Q: What does r²SCAN give for Ag2Au in Immm?
A: The mean Bader charge on silver atoms is 0.15 e and the mean Bader charge on gold atoms is -0.29 e.

Q: What does r²SCAN+U give for Ag3FePd3O8 in C2/m?
A: The shortest Fe–O distance is 2.02 Å, the shortest Pd–O distance is 2.02 Å and the shortest Ag–O distance is 2.03 Å.